Calculations on an extra Mn atom in amorphous HfO2 (charge +1, Fermi level at mid-gap, mean over cells' lowest sites) with PBEsol on r2SCAN geometries (remark: not checked against measurements; a learned potential made the glass; an electronic state is unsure; the glass settled further in some cells; charge or spin leaves the guest in some cells; this method may prefer other sites) yield a solution energy with respect to elemental bulk Mn of 0.95 eV and a formation energy with μ_Mn set to the energy of an isolated Mn atom of -3.60 eV.
Calculations on Rh on Ti's site in Ti3SiC2 (space group P63/mmc) (the lowest of the inequivalent sites) with optB86b-vdW on r2SCAN geometries (remark: not checked against measurements) yield a solution energy of Rh relative to bulk Rh and bulk Ti of 2.13 eV.
Calculations on Sn interstitial in a-HfO<sub>2</sub> (net charge +1, Fermi energy at midgap, cell average over ground-state sites) with r2SCAN+rVV10 on r2SCAN geometries (remark: not checked against measurements; a learned potential made the glass; an electronic state is unsure; the glass settled further in some cells) yield a solution energy with respect to elemental bulk Sn of 1.22 eV and a formation energy with μ_Sn set to the energy of an isolated Sn atom of -2.17 eV.
Calculations on an extra Sb atom in OSG (SiCOH) with a CH3:Si ratio of 1:3 (net charge +1, Fermi energy at midgap, cell average over ground-state sites) with PBEsol on r2SCAN geometries (remark: not checked against measurements; the glass is a bond-switching model) yield a solution energy with respect to elemental bulk Sb of 2.77 eV and a formation energy with μ_Sb set to the energy of an isolated Sb atom of -0.33 eV.
Calculations on the Br interstitial in TaN (space group P-6m2, hexagonal) (kick-out geometry (lowest energy), Br in the N site with the ejected N nearby, neighbours of Br: 6 N, 6 Ta, host N moved off lattice positions, Br<sub>2</sub>(g) reference) with PBEsol on rescaled r2SCAN geometries (remark: not checked against measurements; the small cell strains the interstitial, raising its energy) yield an energy of solution ΔE<sub>sol</sub> (ZPE not included) of 11.36 eV and an energy of solution corrected for zero-point vibrations using r2SCAN frequencies of 11.41 eV.
Calculations on the Ru interstitial in TaB<sub>2</sub> (space group P6/mmm, hexagonal) with RPBE on r2SCAN geometries (remark: not checked against measurements; it pushes an atom of B off its site) yield a Ru defect formation energy (reference: elemental bulk Ru) of 5.91 eV.
With PBEsol on rescaled r2SCAN geometries, we obtain for the P interstitial in Ti<sub>2</sub>N (space group P4<sub>2</sub>/mnm, tetragonal) (energetically preferred kick-out site, P on the N site with the N atom pushed off-lattice, P coordinated by 6 Ti, PH<sub>3</sub> as P source, H<sub>2</sub> as by-product) (remark: not checked against measurements; the lowest interstitial has a host atom off its site, which may take a high barrier to reach; in the undisturbed crystal it would dissolve less, bind to vacancies more strongly and perhaps move faster) an energy of solution ΔE<sub>sol</sub> (ZPE not included) of 0.60 eV and an energy of solution corrected for zero-point vibrations using r2SCAN frequencies of 0.45 eV.
Calculations on Na interstitial in a-TiB<sub>2</sub> (largest interstitial voids as initial sites, relaxed, arithmetic mean over sites) with DFT-r2SCAN (remark: not checked against measurements; a learned potential made the glass; an estimate, as the glass settled further at some sites; the glass settled further at some sites) yield a solution energy with respect to elemental bulk Na of 1.19 eV.
Calculations on a Cu dopant on a Pd site in Pd<sub>2</sub>Si (space group P-62m, hexagonal) (energetically preferred site among the inequivalent ones) with RPBE on r2SCAN geometries (remark: not checked against measurements) yield a solution energy of Cu relative to bulk Cu and bulk Pd of 0.83 eV.
With DFT-r2SCAN, we obtain for Ga on Ti's site in TiB2 (space group P6/mmm) (remark: not checked against measurements; may not be converged with the cell's size) a solution energy of Ga relative to bulk Ga and bulk Ti of 5.62 eV.
With RPBE on r2SCAN geometries, we obtain for a Si dopant on a Ni site in Ni<sub>2</sub>Al<sub>3</sub> (space group P-3m1, trigonal) (remark: not checked against measurements) a solution energy of Si relative to bulk Si and bulk Ni of 1.69 eV.
Calculations on the Ga interstitial in IrSi (space group Pnma, orthorhombic) with optB86b-vdW on r2SCAN geometries (remark: not checked against measurements; it pushes an atom of Si off its site) yield a Ga defect formation energy (reference: elemental bulk Ga) of 1.96 eV.
Calculations on the bound Cl–vacancy pair, with the vacancy on the N site, in Nb<sub>2</sub>N (space group P-31m, trigonal) (the lowest of the inequivalent N sites, Cl coordinated by 6 Nb, vacancy formation included, Cl supplied by HCl releasing H<sub>2</sub>, removed N to the pure element) with PBEsol on rescaled r2SCAN geometries (remark: not checked against measurements) yield an energy of solution ΔE<sub>sol</sub> (ZPE not included) of 5.94 eV and an energy of solution corrected for zero-point vibrations using r2SCAN frequencies of 5.96 eV.
Calculations on an extra Ru atom in amorphous SiBCN with 8% H (charge 0, mean over cells' lowest sites) with PBEsol on r2SCAN geometries (remark: not checked against measurements; the glass is a bond-switching model; the guest binds to a flaw of the glass in some cells; the glass settled further in some cells) yield a solution energy with respect to elemental bulk Ru of 1.47 eV and a formation energy with μ_Ru set to the energy of an isolated Ru atom of -6.30 eV.
Calculations on Sb interstitial in a-Ru<sub>37</sub>Ta<sub>37</sub>N<sub>26</sub> (largest interstitial voids as initial sites, relaxed, arithmetic mean over sites) with PBEsol on r2SCAN geometries (remark: not checked against measurements; a learned potential made the glass) yield a solution energy with respect to elemental bulk Sb of 0.65 eV.
With optB86b-vdW on r2SCAN geometries, we obtain for a Be dopant on a Ti site in TiC (space group Fm-3m, cubic) (remark: not checked against measurements) a solution energy of Be relative to bulk Be and bulk Ti of 5.21 eV.
Calculations on a Nb dopant on a Zr site in ZrN (space group Fm-3m, cubic) with RPBE on r2SCAN geometries (remark: not checked against measurements) yield a solution energy of Nb relative to bulk Nb and bulk Zr of 1.49 eV.
Calculations on one triplet O2 molecule in amorphous phase of GeSe<sub>2</sub> (deepest energy well in a single cell, centered 3.32 Å from the closest atom of the undisturbed matrix, with a closest contact of 3.33 Å between O and Ge) with PBE0-D3(BJ) on r2SCAN+rVV10 geometries (remark: not checked against measurements; a learned potential made the glass; the search can miss sites where the gas takes an electron or reacts) yield an E<sub>sol</sub> (vs. free gas, < 0 if bound) of -0.14 eV.
With optB86b-vdW on r2SCAN geometries, we obtain for a Fe dopant on a Ti site in TiSi<sub>2</sub> (space group Cmcm, orthorhombic) (chemical potentials bounded by the elemental phases or spontaneous vacancy formation, competing compounds not considered) (remark: not checked against measurements) a heat of solution of bulk iron at the Ti-rich limit of 2.47 eV and a heat of solution of bulk iron at the Si-rich limit of 0.78 eV.
With PBEsol on r2SCAN geometries, we obtain for the Cd interstitial in NiSi<sub>2</sub> (space group Fm-3m, cubic) (remark: not checked against measurements; it pushes an atom of Si off its site) a Cd defect formation energy (reference: elemental bulk Cd) of 4.49 eV.
Calculations on interstitial Ta in V2AlC (space group P63/mmc) with DFT-r2SCAN (remark: not checked against measurements; it pushes an atom of V off its site) yield a Ta defect formation energy (reference: elemental bulk Ta) of 4.15 eV.
With DFT-r2SCAN, we obtain for the In interstitial in ZrSi<sub>2</sub> (space group Cmcm, orthorhombic) (remark: not checked against measurements; it pushes an atom of Si off its site) an In defect formation energy (reference: elemental bulk In) of 3.80 eV.
Calculations on an extra Sr atom in hydrogenated amorphous silicon, with 10% H (charge +2, Fermi level at mid-gap, mean over cells' lowest sites) with r2SCAN+rVV10 on r2SCAN geometries (remark: not checked against measurements; a learned potential made the glass; the glass settled further in some cells) yield a solution energy with respect to elemental bulk Sr of -1.90 eV and a formation energy with μ_Sr set to the energy of an isolated Sr atom of -3.87 eV.
Calculations on a vanadium dopant on a Ti site in Ti<sub>2</sub>CN (space group I4<sub>1</sub>/amd, tetragonal) (atomically ordered alloy) with PBEsol on r2SCAN geometries (remark: not checked against measurements) yield a solution energy of V relative to bulk V and bulk Ti of 1.25 eV.